Calculated properties

[B3LYP-D4/C-PCM with 12 explicit outer waters] [Sb(C2O4)(OH)4]− in water, octahedral, singlet, ligand bound by 2 carboxyl O; ligand, in any protonation state: oxalate: mean coordination bond length ⟨Sb–O(carboxyl)⟩ = 2.121 angstrom, Sb–O(H) bond length (avg.) = 1.984 angstrom, number of solute–outer water hydrogen bonds with the solute as donor = 4, number of hydrogen bonds donated to the solute by outer-shell water molecules = 9